Simulation summary

revTPSS gives rock-salt YbSe (Fm-3m) a heat of formation of -2.07 eV atom⁻¹. In the lab, it shows a formation enthalpy of -443.9 kJ/mol, or -2.3004 eV/atom (298 K).